Computed values

Formula & Case & Functional & Remark & Result \\
\hline
reaction Ru(cymene)(tmm)* + O* → Ru(cyclo[C(CH(CH3)2)CHCHC(CH2)CHCH])(tmm)* + OH* on Ru(0001) & cymene: p-cymene, tmm: trimethylenemethane & optB88-vdW//rev-vdW-DF2 & this method puts whole depositions too far uphill & reaction energy with each species adsorbed separately -2.24 eV \\
IrCl(CO)$_{2}$(ads) → IrCl(CO)(ads) + CO(ads) on Ir(111) & - & optB88-vdW//rev-vdW-DF2 & this method puts whole depositions too far uphill & reaction energy with each species adsorbed separately -0.37 eV \\
methylated amorphous SiO2 (a model of SiOCH), with 2.8 Si-CH3 and 1.4 OH per nm² & reaction [C2H3O2]* + Ru(acac)3 → acac* + [C2H3O2]Ru(acac)2 (Ru(acac)3 = tris(acetylacetonato)ruthenium) at a full inhibitor layer of acetic acid (bound by AcOH + OH* → C2H3O2* + H2O; 0.7 per nm²), 1.45 nm² cell & HSE06-D3(BJ)//r2SCAN+rVV10 & not checked against measurements; one patch of a glass that a learned potential made; the by-product is still bonded; the slab may have a lower form & ΔE (separated reactants → intermediate with by-product still attached) 0.42 eV \\
reaction Rh(acac)* + O* → Rh(CH3C(O)CHC(CH2)O)* + OH* on Rh(211) & acac: acetylacetonate & optB88-vdW//rev-vdW-DF2 & this method puts whole depositions too far uphill & reaction energy with each species adsorbed separately -0.64 eV \\